Calculated properties

harmonic transition-state theory on optB88-vdW//rev-vdW-DF2 predicts that the SiH(CH$_{3}$)$_{2}$* fragmentation step giving SiHCH$_{3}$* + CH$_{3}$* on an Ru(0001) slab (remark: the same calculation in rev-vdW-DF2 missed its lab check on barriers; a bond is so stretched that an adsorbate may be little more than its pieces) has a log10 of the reverse rate coefficient in s⁻¹ per surface site at 300 °C, for unit coverages of the reacting species of 5.2.

harmonic transition-state theory on rev-vdW-DF2 predicts that the decomposition of adsorbed COOH to adsorbed CO$_{2}$ and adsorbed H on the silicon-terminated (10$\bar{1}$1) face of hexagonal MoSi$_{2}$ (remark: this method missed its lab check on barriers) has a log10 of the reverse rate coefficient in s⁻¹ per surface site at 300 °C, for unit coverages of the reacting species of 3.4.